Calculated properties

With LAK on r2SCAN geometries, we obtain for an O atom (bonded to 3 Ga; 3.58 Å from the defect) at an O vacancy (charge +2; the missing O was bonded to 1 In, 1 Ga and 1 Zn; nearest metals Zn at 2.5 Å, In at 2.8 Å, Ga at 2.9 Å, Ga at 3.2 Å and Zn at 3.3 Å) in amorphous In-Ga-Zn-O (In:Ga:Zn = 1:2:1) (remark: such values missed their lab check; a learned potential made the glass) a ¹⁷O quadrupolar coupling constant C_Q of 4.80 MHz.